Formula	Symmetry	Case	Theory	Remark	Result
fluorite CdF₂	-	conduction-band electrons	HSE06 with spin–orbit coupling	-	maximum PF/τ at 300 K 2.7 ×10¹⁰ W/(m K² s); maximum PF/τ at 600 K 7.6 ×10¹⁰ W/(m K² s); maximum PF/τ at 900 K 14 ×10¹⁰ W/(m K² s)
Bi12SiO20	I23	-	r2SCAN meta-GGA	-	root-mean-square displacement of Bi along one axis at 298 K 0.099 angstrom; root-mean-square displacement of Si along one axis at 298 K 0.091 angstrom; root-mean-square displacement of O along one axis at 298 K 0.113 angstrom
ilmenite-type CuVO₃	R-3	at 300 K	r2SCAN meta-GGA	-	cubic anharmonic force as a percentage of the harmonic force at classical thermal displacements 16; % of heat-carrying phonon scattering from 4ph processes 18; Wigner coherence term as a percentage of total κ_L 13
wurtzite BeO	P6₃mc	free holes	PBEsol on HSE06 bands with spin–orbit coupling	Along at least one direction, the mobility isn't converged; The power factor isn't converged with the carriers' mesh of wavevectors	carrier drift mobility (300 K) 90 cm²/(V s); weighted mobility (T = 300 K) 270 cm²/(V s); diffusion coefficient D at 300 K 2.3 cm²/s; momentum scattering time (300 K) 90 fs; 300 K effective mass for conductivity calculations 1.8 m_0; total DOS mass m_d* at T = 300 K 2.1 m_0
Ba₄Sc₃O₁₀	I4/mmm	-	r2SCAN meta-GGA	has imaginary modes	softest phonon mode frequency (negative if unstable) -88 1/cm
In3AlAs4	P-43m	Al 2p3/2 core level	HSE06 hybrid DFT	-	BE relative to the VBM 72.93 eV
BeCdGe₂P₄	I-4	conduction-band electrons	HSE06 with spin–orbit coupling	-	Seebeck coefficient at 900 K and a carrier concentration of 1e+18 cm⁻³ -661 μV/K; Seebeck coefficient at 900 K and a carrier concentration of 1e+19 cm⁻³ -464 μV/K; Seebeck coefficient at 900 K and a carrier concentration of 1e+20 cm⁻³ -281 μV/K; Seebeck coefficient at 900 K and a carrier concentration of 1e+21 cm⁻³ -148 μV/K
Ba4BiSbO	I4mm	electrons	r2SCAN with spin–orbit coupling	The undoped crystal's own electrons and holes change the coefficient by 10 μV/K or more up to 10¹⁸ per cm³ at 900 K, and the second set's often at heavier doping and lower temperature too. Those values hang on the gap, and on giving electrons and holes the same relaxation time. r2SCAN usually makes a gap too narrow. HSE06 gives these bands a gap of 0.70 eV	Seebeck coefficient at 300 K and a carrier concentration of 1e+18 cm⁻³ -328 μV/K; Seebeck coefficient at 300 K and a carrier concentration of 1e+19 cm⁻³ -150 μV/K; Seebeck coefficient at 300 K and a carrier concentration of 1e+20 cm⁻³ -45 μV/K; Seebeck coefficient at 300 K and a carrier concentration of 1e+21 cm⁻³ -35 μV/K
AgIn₃P₂Te₂	P-4m2	-	r2SCAN+rVV10 and r2SCAN	-	maximum TSM electromechanical coupling k² 0.1 %; max. e31,f (clamped film) 0.09 C/m²; maximum energy harvesting figure of merit 0.1 GPa
ZnBeTe2	Cm	-	r2SCAN+rVV10 and r2SCAN	-	elastic constant C11 111 GPa; elastic constant C12 25.1 GPa; elastic constant C13 33.1 GPa; elastic constant C22 104 GPa; elastic constant C23 38.5 GPa; elastic constant C33 100 GPa
Cu2CoSiO5	C2/m	-	r2SCAN+U	-	constant-volume specific heat (Cv, 298 K) 0.556 J/g·K
chondrodite Mg₅Si₂O₈F₂	-	conduction-band electrons	r2SCAN with spin–orbit coupling	-	Seebeck coefficient at 600 K and a carrier concentration of 1e+18 cm⁻³ -479 μV/K; Seebeck coefficient at 600 K and a carrier concentration of 1e+19 cm⁻³ -284 μV/K; Seebeck coefficient at 600 K and a carrier concentration of 1e+20 cm⁻³ -114 μV/K
GeSe	R-3m	free holes	r2SCAN with spin–orbit coupling	The undoped crystal's own electrons and holes change the coefficient by 10 μV/K or more up to 10¹⁹ per cm³ at 300 K, up to 10²⁰ at 600 K and up to 10²⁰ at 900 K, and the second set's often at heavier doping and lower temperature too. Those values, of which some even have their sign reversed, hang on the gap, and on giving electrons and holes the same relaxation time. r2SCAN usually makes a gap too narrow. HSE06 gives these bands a gap of 0.19 eV	Seebeck coefficient at 900 K and a carrier concentration of 1e+18 cm⁻³ -80 μV/K; Seebeck coefficient at 900 K and a carrier concentration of 1e+19 cm⁻³ -69 μV/K; Seebeck coefficient at 900 K and a carrier concentration of 1e+20 cm⁻³ 41 μV/K
PrAgSb₂	P4/nmm	-	r2SCAN meta-GGA	-	energy of the highest-frequency phonon mode 19 meV
Ba₆Re₂ON₆	R-3	-	r2SCAN meta-GGA	-	root-mean-square displacement of Ba along one axis at 0 K 0.040 angstrom; root-mean-square displacement of Re along one axis at 0 K 0.032 angstrom; root-mean-square displacement of O along one axis at 0 K 0.069 angstrom; root-mean-square displacement of N along one axis at 0 K 0.071 angstrom
InSbSe₃	Cmc2₁	-	r2SCAN with spin–orbit coupling	The undoped crystal's own electrons and holes change the coefficient by 10 μV/K or more up to 10¹⁸ per cm³ at 600 K and up to 10¹⁹ at 900 K, and the second set's often at heavier doping and lower temperature too. Those values, of which some even have their sign reversed, hang on the gap, and on giving electrons and holes the same relaxation time. r2SCAN usually makes a gap too narrow. HSE06 gives these bands a gap of 0.58 eV	intrinsic Seebeck coefficient along the a axis at 300 K -117 μV/K; intrinsic Seebeck coefficient along the a axis at 600 K -5 μV/K; intrinsic Seebeck coefficient along the a axis at 900 K 14 μV/K; Seebeck coefficient S_b of the undoped material at 300 K -468 μV/K; Seebeck coefficient S_b of the undoped material at 600 K -262 μV/K; Seebeck coefficient S_b of the undoped material at 900 K -222 μV/K